- LaIr₂B₂C in I4/mmm: DFT-r2SCAN ΔH_f -0.66 eV per atom
- SrBi₂TiO₆ in R3: r2SCAN+D3(BJ) ΔH_f -2.28 eV per atom
- InAl₄AsSb₄ in R3m: r2SCAN+D3(BJ)-ATM ΔH_f -0.26 eV per atom
- Rb₂PdP₂ in Cmcm: r2SCAN+SOC (remark: doubtful: it includes the strain energy of another functional's geometry) ΔH_f -0.63 eV per atom
- Ti2MoAl in P4/mmm: OFR2 (remark: doubtful: it includes the strain energy of another functional's geometry) ΔH_f -0.35 eV per atom
- Ca₂BiF in P2₁/c: BEEF-vdW (remark: doubtful: it includes the strain energy of another functional's geometry) ΔH_f -2.03 eV per atom
- CSiGe₂ in Pmn2₁: WC (remark: doubtful: it includes the strain energy of another functional's geometry) ΔH_f 0.33 eV per atom
- CoRhAs2S2 in P21: DFT-r2SCAN ΔH_f -0.61 eV per atom
- HfSe₅ in Cmcm: SCAN (remark: doubtful: it includes the strain energy of another functional's geometry) ΔH_f -0.73 eV per atom
- Zr₅In in Cmmm: r2SCAN+D3(BJ) ΔH_f -0.19 eV per atom
- AcAt₃ in P6₃/m: r2SCAN+SOC (remark: doubtful: it includes the strain energy of another functional's geometry) ΔH_f -1.41 eV per atom
- Hf₆Fe₅Co in Immm: DFT-PBEsol ΔH_f -0.35 eV per atom
- MgLi₂SiS₄ in I-42m: optB88-vdW ΔH_f -1.43 eV per atom
- MgHN in Ama2: DFT-PBEsol ΔH_f -0.68 eV per atom
- AuIn₆Bi₂ in P2/m: DFT-HSE06 (remark: doubtful: it includes the strain energy of another functional's geometry) ΔH_f -0.04 eV per atom
- FeCo2Ge2 in Pmma: DFT-r2SCAN (remark: doubtful: it includes the strain energy of another functional's geometry) ΔH_f -0.06 eV per atom